{"compound": "gas-phase dissociative ionization e⁻ + RhCp(NH3) → Rh(NH3)⁺ + Cp + 2 e⁻", "method": "PBE0-D3(BJ)//ωB97X-D3(BJ)", "remark": "not checked against measurements", "thermodynamic threshold (T = 0 K) [eV]": 9.33}
{"compound": "non-crystalline HfO₂ with 6.7 surface OH groups per square nanometer", "system": "tetrakis(dimethylamido)hafnium adsorbed on a full inhibitor layer of pivalic acid (bound by tBuCOOH + OH* → C5H9O2* + H2O; 3.3 per nm²), A = 1.19 nm² per cell", "method": "r²SCAN+rVV10", "remark": "one patch of a glass that a learned potential made", "d_min(N_molecule–H_inhibitor) [Å]": 2.64, "height of the precursor Hf atom above the topmost heavy atom of the undisturbed layer [Å]": 2.3, "Bader net charge of the adsorbate [e]": 0.01}
{"compound": "thermal ALD of Ru on Ru(0001) using sequential pulses of Ru(TMM)(CO)₃, O₂ and CH₃OH", "system": "doses: 10 Pa for 2 s then 100 Pa for 10 s then 100 Pa for 10 s, with 5 s purges, tmm: trimethylenemethane", "method": "a mean-field microkinetic model on r²SCAN+rVV10//rev-vdW-DF2 (worse than guessing on published processes)", "remark": "this model missed its lab check; the model has no sink for the precursor's carbon, so any that stays limits growth; self-limited growth", "net Ru atom uptake per ALD cycle at 100 °C [atoms/nm²]": 0.40, "net Ru atom uptake per ALD cycle at 200 °C [atoms/nm²]": 3.7, "net Ru atom uptake per ALD cycle at 300 °C [atoms/nm²]": 3.9, "net Ru atom uptake per ALD cycle at 400 °C [atoms/nm²]": 2.7}
{"compound": "α-cristobalite SiO2(101) with 4.9 single silanols per nm²", "system": "reaction O-Hf(C5H5)(NMe2)2* + H → O-Hf(C5H5)(NMe2)* + HNMe2 (ligand's removal by a hydrogen atom; following O-H* + HfCp(NMe2)3 → O-Hf(C5H5)(NMe2)2* + HNMe2; the grafted Hf is bonded to one O of the surface), 1.63 nm² cell", "method": "r²SCAN+rVV10", "remark": "not checked against measurements; other bonds change too", "activation energy of the reverse reaction starting from the adsorbed products [eV]": 1.12, "max(Ej − Ei) over all states i and later states j of the reaction path, including the desorbed state [eV]": 1.13}
{"compound": "the aqueous cleavage of the Si-N bond of Si(NH2)2F-NHSiH3 (a cluster model of silicon nitride) by water (helped by F⁻)", "system": "3 further explicit waters, etchant at 1 mol/L, associative path", "method": "ωB97M-V/SMD//B3LYP-D4", "remark": "this method missed its lab check", "relative electronic energy of the pre-reactive complex (separated reactants set to zero) [kJ/mol]": -46.1, "ΔE_elec of TS1 (Si–O formation, H transfer) vs. separated reactants [kJ/mol]": -12.1, "first-intermediate (adduct) electronic energy relative to the free reactants [kJ/mol]": -28.2, "electronic energy of TS2 (2 H transfers) relative to the separated reactants [kJ/mol]": -14.2, "electronic energy of the second reaction intermediate (adduct) measured from the reactants at infinite separation [kJ/mol]": -97.2, "ΔE‡ of TS3 for 2 H transfers, measured from the separated reactants [kJ/mol]": -17.5}
{"compound": "HfBr₄ on W(110) precovered with 0.5 ML O in threefold hollow sites, (2×1) cell", "system": "associative (non-dissociative) adsorption at 0.88 nm⁻²", "method": "r²SCAN+rVV10", "remark": "partly dissociated, with a bond stretched by over 18%", "shortest adsorbate–surface Br–W distance [Å]": 2.75, "shortest adsorbate–surface Hf–O distance [Å]": 2.03, "largest change in d(Br–Hf) from the free to the adsorbed molecule [Å]": 0.539}
{"compound": "gas-phase ion-pair formation e⁻ + InMe2(tBu) → InMe2⁻ + tBu⁺ + e⁻", "method": "r²SCAN-D4//ωB97X-D3(BJ)", "remark": "not checked against measurements", "thermodynamic threshold (T = 0 K) [eV]": 7.46}
{"compound": "gaseous Ga(NH2)2⁺", "system": "singlet, cation of: diamidogallium", "method": "ωB97X-D3(BJ)", "Ga Hirshfeld charge [e]": 0.93, "Hirshfeld fragment charge of each amide (NH2) ligand [e]": 0.03}
{"compound": "single W adatom at a densely packed step edge of Ag(100)", "method": "transition-state theory on r²SCAN+rVV10", "remark": "this method missed its lab check on barriers; the adatom is metastable, as it's lower once it enters or rearranges the surface; the prefactor is assumed, and may be tenfold off", "rate constant k(25 °C) per path for terrace hops [s⁻¹]": 16000, "rate constant k(100 °C) per path for terrace hops [s⁻¹]": 680000, "rate constant k(250 °C) per path for terrace hops [s⁻¹]": 5e+07, "rate constant k(400 °C) per path for terrace hops [s⁻¹]": 5.4e+08}
{"compound": "bare Rh(111) slab", "system": "C atom (bonded to 3 H and C; 3.4 Å above the adsorbate-free surface's top heavy atom; one of 3 alike) of intact adsorbed Si(OEt)4, surface coverage 1.01 nm⁻²", "method": "r²SCAN ΔSCF on r²SCAN+rVV10 geometries", "remark": "not checked against measurements", "initial-state part of the C 1s shift (relative to C bonded to 3 H and C in gaseous Si(OEt)4, after adding the adsorbate-free surface's work function) [eV]": 1.87}
{"compound": "am-In₂O₃", "system": "In atom (bonded to 6 O; 3.39 Å from the defect) at interstitial H (charge -1; as H on metal; nearest metals In at 1.8 Å, In at 2.3 Å, In at 2.5 Å, In at 2.5 Å and In at 3.2 Å)", "method": "HSE06 on r²SCAN geometries", "remark": "such values missed their lab check, which had only other elements; a learned potential made the glass; usually not the lowest form at this charge", "¹¹⁵In quadrupole coupling C_Q (eQV_zz/h) [MHz]": -321}
{"compound": "amorphous InGaZnO₄ with a low mass density of 4.75 g cm⁻³", "system": "In atom (bonded to 5 O at 2.05 to 2.29 Å), defect-free, melt-quenched sample 6", "method": "LAK on r²SCAN geometries", "remark": "such values missed their lab check, which had only other elements; a learned potential made the glass", "¹¹⁵In quadrupole coupling C_Q (eQV_zz/h) [MHz]": 250}
{"compound": "the Σ33 (225)[1-10] symmetric tilt grain boundary in rock-salt MgO", "method": "DFT (r2SCAN)", "r_max of interstitial sites (site centre to nearest nucleus) [Å]": 2.45}
{"compound": "hydroxylated β-Ga₂O₃(010) surface (5.8 terminal OH nm⁻², 5.8 bridging OH nm⁻²)", "system": "reaction O-H* + Sn(tBu)(NMe2)3 → O-Sn(tBu)(NMe2)2* + HNMe2 (first ligand exchange), A = 1.37 nm² per surface cell", "method": "rev-vdW-DF2//r²SCAN+rVV10", "remark": "not checked against measurements; other bonds change too", "reaction energy from separated reactants to separated products [eV]": -1.24, "energy of the adsorbed products relative to the separated reactants, before desorption [eV]": -1.26}
{"compound": "gaseous WCl5(OEt)", "method": "PBE0-D3(BJ)", "shortest center-to-ligand W-Cl distance [Å]": 2.292, "longest tungsten-chlorine distance from centre to ligand [Å]": 2.320, "d(W-O), centre to ligand [Å]": 1.810, "intrinsic atomic orbital charge on the central W [e]": 1.48, "Bader partial charge on the W centre [e]": 2.73}
{"compound": "GaAs", "system": "Al interstitial defect, in the q = +3 charge state", "method": "HSE06 (partly with r²SCAN force constants) + T-matrix", "remark": "not checked against measurements; the defect's scattering is probably a little low; a weak resonance can come from the cell's size", "phonon frequency at the scattering resonance [THz]": 4.1}